formula  space group  system  functional  remark  ²⁷Al quadrupolar coupling constant [MHz]  local spin population from Voronoi analysis [electrons]
AlN  -  Zn_Al-V_N, charge +1, spin 1/2, about Cs symmetry, nucleus: Al with 4 N at 1.88 to 1.91 Å, 2.99 Å from the atom with the most spin, mean of 2 alike  DD-PBE0 on HSE06 geometries  -  -2.87  0.003
α-Al2O3  R-3c  Zr on Al's site next to Zr on Al's site, charge +1, spin 1/2, about D3 symmetry, nucleus: Al with 6 O at 1.83 to 2.01 Å, 3.51 Å from the atom with the most spin, mean of 6 alike  PBEsol on HSE06 geometries  -  -3.57  0.001
monoclinic ZrO2  P21/c  Al_Zr-C_O, charge +2, spin 1/2, on the O site with 3 Zr at a mean 2.09 Å, about C1 symmetry, nucleus: Al with 4 O at 1.81 to 1.94 Å and 1 C at 1.94 Å, part of the defect, 1.94 Å from the atom with the most spin  PBEsol on HSE06 geometries  -  -7.99  0.033
cubic Y2O3  Ia-3  Al_Y-Ca_Y, charge 0, spin 1/2, on the Y site with 6 O at a mean 2.28 Å and the Y site with 6 O at a mean 2.28 Å, about C1 symmetry, nucleus: Al with 4 O at 1.83 to 1.88 Å, part of the defect, 2.86 Å from the atom with the most spin  PBEsol on HSE06 geometries  a lower, rearranged state exists  -4.00  -0.005